DFT results

DFT (r2SCAN) run on YSm₃Li₄Se₈ (R3̄m, #166) finished: minimum Li–Se interatomic distance = 2.86 angstrom, minimum Y–Se interatomic distance = 2.87 angstrom, minimum Sm–Se interatomic distance = 2.91 angstrom
DFT (r2SCAN) run on Sr2Ge (Fm-3m) finished: minimum Sr–Ge interatomic distance = 3.31 angstrom
DFT (r2SCAN) run on InCu₂Mg₂Sc₅ (P4/mbm, #127) finished: minimum Sc–Cu interatomic distance = 2.61 angstrom, minimum Sc–In interatomic distance = 3.02 angstrom, minimum Mg–Cu interatomic distance = 3.18 angstrom
DFT (r2SCAN) run on InY₄Si₃ (Pmm2, #25) finished: Si–Si nearest-neighbor distance = 2.55 angstrom, minimum In–Si interatomic distance = 2.68 angstrom, minimum Y–Si interatomic distance = 2.95 angstrom
r2SCAN+rVV10 run on YGd₂Te₄ (P2/m, #10) finished: minimum Y–Te interatomic distance = 3.03 angstrom, minimum Gd–Te interatomic distance = 3.05 angstrom
DFT (r2SCAN) run on B2 GaRh finished: minimum Rh–Ga interatomic distance = 2.60 angstrom
DFT (r2SCAN) run on ZnCu₂La (R3̄m, #166) finished: minimum Cu–Zn interatomic distance = 2.51 angstrom, minimum La–Cu interatomic distance = 2.88 angstrom
DFT (r2SCAN) run on La2Pd8Sb (Amm2) finished: minimum Pd–Sb interatomic distance = 2.48 angstrom, Pd–Pd nearest-neighbor distance = 2.69 angstrom, minimum La–Pd interatomic distance = 2.95 angstrom
DFT (r2SCAN) run on Pu₃Cs₄Si₄O₁₇ (C2/m, #12) finished: minimum Si–O interatomic distance = 1.62 angstrom, minimum Pu–O interatomic distance = 2.05 angstrom, minimum Cs–O interatomic distance = 2.98 angstrom
DFT (r2SCAN) run on Ir₅WSc₂B₂ (P4/mbm, #127) finished: minimum Ir–B interatomic distance = 2.25 angstrom, minimum Sc–B interatomic distance = 2.66 angstrom, minimum W–Ir interatomic distance = 2.67 angstrom
DFT (r2SCAN) run on Sn₃RhLa₃Ge₂ (P6̄2m, #189) finished: minimum Rh–Sn interatomic distance = 2.85 angstrom, minimum Sn–Ge interatomic distance = 3.02 angstrom, minimum La–Rh interatomic distance = 3.11 angstrom
DFT (r2SCAN) run on ordered Mg₀.₂₅Zn₁.₇₅Ga₃ (R3̄, #148) finished: minimum Zn–Ga interatomic distance = 2.58 angstrom, Zn–Zn nearest-neighbor distance = 2.61 angstrom, minimum Mg–Ga interatomic distance = 2.75 angstrom
DFT (r2SCAN) run on IrRh₃B₃ (R3̄, #148) finished: B–B nearest-neighbor distance = 1.94 angstrom, minimum Rh–B interatomic distance = 2.08 angstrom, minimum Ir–B interatomic distance = 2.16 angstrom
r2SCAN+rVV10 run on SmAsTe (Pnma) finished: As–As nearest-neighbor distance = 2.61 angstrom, minimum Sm–As interatomic distance = 3.04 angstrom, minimum Sm–Te interatomic distance = 3.15 angstrom
DFT (r2SCAN) run on CsAlSe₂O₈ (P3̄, #147) finished: minimum Se–O interatomic distance = 1.62 angstrom, minimum Al–O interatomic distance = 1.89 angstrom, minimum Cs–O interatomic distance = 3.12 angstrom
DFT (r2SCAN) run on Mo₆Ta₂Ti (P3̄1m, #162) finished: Mo–Mo nearest-neighbor distance = 2.70 angstrom, minimum Ti–Mo interatomic distance = 2.74 angstrom, minimum Ta–Mo interatomic distance = 2.76 angstrom
r2SCAN+rVV10 run on Li2SrPaBr8 (P-1) finished: minimum Li–Br interatomic distance = 2.49 angstrom, minimum Pa–Br interatomic distance = 2.77 angstrom, minimum Sr–Br interatomic distance = 2.98 angstrom
DFT (r2SCAN) run on VAl12 (Im-3) finished: minimum V–Al interatomic distance = 2.70 angstrom
DFT (r2SCAN) run on Ba2AgZn4Ge3 (P-4m2) finished: minimum Zn–Ge interatomic distance = 2.58 angstrom, minimum Ag–Zn interatomic distance = 2.64 angstrom, minimum Ba–Ge interatomic distance = 3.43 angstrom
r2SCAN+rVV10 run on C11H13ON4Cl (P1) finished: minimum C–Cl interatomic distance = 1.74 angstrom
r2SCAN+rVV10 run on Ba8Sb5I (I-4) finished: minimum Ba–Sb interatomic distance = 3.43 angstrom, minimum Ba–I interatomic distance = 3.64 angstrom
DFT (r2SCAN) run on V6NiIr (Pm-3) finished: V–V nearest-neighbor distance = 2.32 angstrom, minimum V–Ni interatomic distance = 2.62 angstrom, minimum V–Ir interatomic distance = 2.63 angstrom
DFT (r2SCAN) run on Zr6FeIn2 (P-62m) finished: minimum Zr–Fe interatomic distance = 2.61 angstrom, minimum Zr–In interatomic distance = 3.05 angstrom
r2SCAN+rVV10 run on Er₂PmCs₃S₆ (C2/m, #12) finished: minimum Er–S interatomic distance = 2.74 angstrom, minimum Pm–S interatomic distance = 2.83 angstrom, minimum Cs–S interatomic distance = 3.42 angstrom
DFT (r2SCAN) run on Mg₂YP₂ (P3̄m1, #164) finished: minimum Mg–P interatomic distance = 2.53 angstrom, minimum Y–P interatomic distance = 2.94 angstrom
DFT (r2SCAN) run on Ni₆S₅ (Cmc2₁, #36) finished: minimum Ni–S interatomic distance = 2.12 angstrom
DFT (r2SCAN) run on Co₂YSi (Cmcm, #63) finished: Co–Co nearest-neighbor distance = 2.22 angstrom, minimum Co–Si interatomic distance = 2.26 angstrom, minimum Y–Co interatomic distance = 2.95 angstrom
DFT (r2SCAN) run on Ga₂Co₂LaB (P4/mmm, #123) finished: minimum Co–B interatomic distance = 2.00 angstrom, minimum Co–Ga interatomic distance = 2.45 angstrom, minimum La–B interatomic distance = 2.82 angstrom
DFT (r2SCAN) run on Ca2Mn7P4 (Pmn21) finished: minimum Mn–P interatomic distance = 2.35 angstrom, minimum Ca–P interatomic distance = 2.88 angstrom
DFT (r2SCAN) run on Mg₆PbO₈ (Fm3̄m, #225) finished: minimum Pb–O interatomic distance = 2.13 angstrom, minimum Mg–O interatomic distance = 2.15 angstrom
DFT (r2SCAN) run on TiAlCsO₄ (Imm2, #44) finished: minimum Al–O interatomic distance = 1.70 angstrom, minimum Ti–O interatomic distance = 1.79 angstrom, minimum Cs–O interatomic distance = 3.19 angstrom
DFT (r2SCAN) run on AlMg₂Si (P2₁/m, #11) finished: minimum Al–Si interatomic distance = 2.58 angstrom, minimum Mg–Si interatomic distance = 2.75 angstrom